Calculated properties

[GGA-PBEsol] monoclinic In2Ag3Bi2 (C2/m, no. 12): density of states N(E) averaged over approximately E_F ± 0.2 eV = 0.401 states/eV per atom